| Compound | System | Method | Remark | Segregation energy at the preferred site with respect to the substitutional position in bulk Mo (negative = exothermic) [eV] |
|---|---|---|---|---|
| Sb at the Σ13 (431)[-111] STGB in bcc Mo | one solute atom per 1.01 nm² | r2SCAN meta-GGA | this method missed its lab check | -0.77 |